DFT results

compound	case	method	remark	result
amorphous indium-gallium oxide (3:1 In:Ga)	O atom (of a hydroxyl; neighbours In at 2.14 Å (which has 6 O), In at 2.16 Å (5 O); H at 0.991 Å; 0.99 Å from the defect) at interstitial H (charge -1; as a hydroxyl; nearest metals Ga at 2.4 Å, In at 2.4 Å, In at 2.5 Å, In at 2.7 Å and In at 3.5 Å)	r²SCAN	not checked against measurements; a learned potential made the glass; metals trap two of the electrons, and in HSE06 such forms are almost never as stable as charge +1; includes a lasting rearrangement of the glass; without the cell's charged background, about 0.2 eV higher per unit of positive charge; with the core hole its sign may differ	initial-state O 1s core-level shift (CLS) from the mean O binding energy in the defect-free film 0.59 eV; O 1s BE shift (initial state only, same atom, defective minus pristine) 0.86 eV
amorphous In-Ga oxide (In:Ga = 2:1)	O atom (bonded to 3 In and 1 Ga; 2.87 Å from the defect) at an O vacancy with one H 4.3 Å away (charge -1; as H on metal; the missing O was bonded to 2 In and 1 Ga; the metals nearest to the vacant site are In at 1.8 Å, In at 2.0 Å, In at 2.2 Å, In at 2.3 Å and In at 3.8 Å)	r²SCAN	not checked against measurements; a learned potential made the glass; it may ionize in a larger cell; metals trap two of the electrons, and in HSE06 such forms are almost never as stable as charge +1; without the cell's charged background, about 0.2 eV higher per unit of positive charge; with the core hole its sign may differ	initial-state O 1s core-level shift (CLS) from the mean O binding energy in the defect-free film 0.07 eV; O 1s BE shift (initial state only, same atom, defective minus pristine) -0.06 eV
amorphous In-Ga-Zn oxide (In:Ga:Zn = 1:4:1)	O atom (bonded to 1 In, 1 Ga and 1 Zn; 3.14 Å from the defect) at interstitial H (charge -1; as a hydroxyl; nearest metals Zn at 2.3 Å, Ga at 2.3 Å, In at 2.5 Å, Ga at 2.8 Å and Ga at 3.0 Å)	r²SCAN	not checked against measurements; a learned potential made the glass; metals trap two of the electrons, and in HSE06 such forms are almost never as stable as charge +1; without the cell's charged background, about 0.2 eV higher per unit of positive charge; with the core hole its sign may differ	initial-state O 1s core-level shift (CLS) from the mean O binding energy in the defect-free film -0.02 eV; O 1s BE shift (initial state only, same atom, defective minus pristine) -0.17 eV
amorphous In-Ga-Zn-O (In:Ga:Zn = 3:1:1)	O atom (neighbours In at 2.11 Å (which has 5 O), In at 2.16 Å (5 O), In at 2.26 Å (5 O), In at 2.52 Å (6 O)), defect-free quenched configuration #8	r²SCAN	not checked against measurements; a learned potential made the glass	initial-state O 1s core-level shift (CLS) from the mean O binding energy in the defect-free film 0.21 eV
amorphous indium-gallium oxide (1:2 In:Ga)	O atom (bonded to 1 In and 2 Ga; 3.65 Å from the defect) at an O vacancy (charge +2; the missing O was bonded to 2 In and 1 Ga; nearest metals Ga at 2.0 Å, In at 2.1 Å, In at 2.5 Å, In at 3.0 Å and In at 3.2 Å)	r²SCAN	not checked against measurements; a learned potential made the glass; without the cell's charged background, about 0.2 eV higher per unit of positive charge; with the core hole its sign may differ	initial-state O 1s core-level shift (CLS) from the mean O binding energy in the defect-free film -0.13 eV; O 1s BE shift (initial state only, same atom, defective minus pristine) 0.12 eV
amorphous gallium-zinc oxide (1:1 Ga:Zn)	O atom (bonded to 1 Ga and 2 Zn; 2.85 Å from the defect) at an O vacancy holding two H (charge +2; as one H on metal and a hydroxyl; the missing O was bonded to 2 Ga and 1 Zn; nearest metals Ga at 1.7 Å, Ga at 1.9 Å, Zn at 2.3 Å, Zn at 2.7 Å and Ga at 3.4 Å)	r²SCAN	not checked against measurements; a learned potential made the glass; without the cell's charged background, about 0.2 eV higher per unit of positive charge; with the core hole its sign may differ	initial-state O 1s core-level shift (CLS) from the mean O binding energy in the defect-free film -0.17 eV; O 1s BE shift (initial state only, same atom, defective minus pristine) 0.15 eV
amorphous indium-zinc oxide (1:1 In:Zn)	O atom (bonded to 3 In and 1 Zn; 2.93 Å from the defect) at an O vacancy with one H 2.3 Å away (charge -1; as H on metal; the missing O was bonded to 1 In and 3 Zn; the metals nearest to the vacant site are In at 1.5 Å, Zn at 1.7 Å, Zn at 1.9 Å, Zn at 2.4 Å and Zn at 3.4 Å)	r²SCAN	not checked against measurements; a learned potential made the glass; it may ionize in a larger cell; metals trap two of the electrons, and in HSE06 such forms are almost never as stable as charge +1; without the cell's charged background, about 0.2 eV higher per unit of positive charge; with the core hole its sign may differ	initial-state O 1s core-level shift (CLS) from the mean O binding energy in the defect-free film 0.13 eV; O 1s BE shift (initial state only, same atom, defective minus pristine) -0.17 eV
amorphous indium-gallium oxide (1:5 In:Ga)	O atom (bonded to 1 In and 2 Ga; 3.89 Å from the defect) at interstitial H (charge -1; as a hydroxyl; nearest metals Ga at 2.6 Å, Ga at 2.6 Å, Ga at 2.8 Å, Ga at 2.8 Å and In at 3.0 Å)	r²SCAN	not checked against measurements; a learned potential made the glass; the structure isn't a minimum in HSE06; metals trap two of the electrons, and in HSE06 such forms are almost never as stable as charge +1; includes a lasting rearrangement of the glass; without the cell's charged background, about 0.2 eV higher per unit of positive charge; with the core hole its sign may differ	initial-state O 1s core-level shift (CLS) from the mean O binding energy in the defect-free film 0.14 eV; O 1s BE shift (initial state only, same atom, defective minus pristine) 0.19 eV
amorphous gallium-zinc oxide (2:1 Ga:Zn)	O atom (bonded to 2 Ga and 1 Zn; 2.66 Å from the defect) at an O vacancy (charge 0; the missing O was bonded to 2 Ga and 1 Zn; nearest metals Ga at 1.4 Å, Ga at 1.7 Å, Zn at 2.1 Å, Ga at 3.5 Å and Ga at 3.8 Å)	r²SCAN	not checked against measurements; a learned potential made the glass; with the core hole its sign may differ	initial-state O 1s core-level shift (CLS) from the mean O binding energy in the defect-free film 0.29 eV; O 1s BE shift (initial state only, same atom, defective minus pristine) 0.18 eV
amorphous In-Ga-Zn oxide (In:Ga:Zn = 1:1:4)	O atom (bonded to 1 In and 3 Zn; 3.34 Å from the defect) at an O vacancy with one H 3.4 Å away (charge -1; as H on metal; the missing O was bonded to 1 Ga and 2 Zn; the metals nearest to the vacant site are Zn at 1.6 Å, Zn at 1.7 Å, Zn at 2.1 Å, Zn at 2.2 Å and Zn at 3.3 Å)	r²SCAN	not checked against measurements; a learned potential made the glass; it may ionize in a larger cell; metals trap two of the electrons, and in HSE06 such forms are almost never as stable as charge +1; includes a lasting rearrangement of the glass; without the cell's charged background, about 0.2 eV higher per unit of positive charge; with the core hole its sign may differ	initial-state O 1s core-level shift (CLS) from the mean O binding energy in the defect-free film 0.15 eV; O 1s BE shift (initial state only, same atom, defective minus pristine) -0.25 eV
amorphous In-Ga-Zn-O (In:Ga:Zn = 4:1:1)	O atom (bonded to 2 In and 1 Ga; 3.02 Å from the defect) at interstitial H (charge -1; as H on metal; nearest metals Zn at 1.7 Å, In at 1.9 Å, In at 3.1 Å, Zn at 3.2 Å and In at 3.2 Å)	r²SCAN	not checked against measurements; a learned potential made the glass; usually not the lowest form at this charge; without the cell's charged background, about 0.2 eV higher per unit of positive charge; with the core hole its sign may differ	initial-state O 1s core-level shift (CLS) from the mean O binding energy in the defect-free film 0.12 eV; O 1s BE shift (initial state only, same atom, defective minus pristine) 0.20 eV
amorphous In-Ga-Zn-O (In:Ga:Zn = 3:1:2)	O atom (bonded to 3 In and 1 Zn; 3.94 Å from the defect) at interstitial H (charge +1; as a hydroxyl; nearest metals Zn at 2.4 Å, In at 2.5 Å, Zn at 2.7 Å, In at 2.8 Å and Ga at 2.8 Å)	r²SCAN	not checked against measurements; a learned potential made the glass; without the cell's charged background, about 0.2 eV higher per unit of positive charge; with the core hole its sign may differ	initial-state O 1s core-level shift (CLS) from the mean O binding energy in the defect-free film -0.04 eV; O 1s BE shift (initial state only, same atom, defective minus pristine) 0.16 eV